Calculated properties

Crystal & Case & Method & Remark & Quadrupole coupling C_Q of ²H [MHz] & Field-gradient asymmetry η \\
\hline
amorphous In-Ga-Zn oxide (In:Ga:Zn = 2:3:1) & H atom (of a hydroxyl; nearest O at 0.992 and 1.64 Å; its O has Zn at 1.96 Å (which has 4 O), In at 2.20 Å (4 O), In at 2.23 Å (6 O)) at interstitial H (charge -1; as a hydroxyl; nearest metals Zn at 2.5 Å, Ga at 2.6 Å, In at 2.8 Å, In at 2.9 Å and In at 3.0 Å) & HSE06 on r2SCAN geometries & such values missed their lab check, which had only other elements; a learned potential made the glass; metals trap two of the electrons, and in HSE06 such forms are almost never as stable as charge +1; includes a lasting rearrangement of the glass & 0.210 & 0.01 \\